r2SCANh gives IrO32Sr16TaTi6 in P4/mmm a computed band gap of 1.7 eV.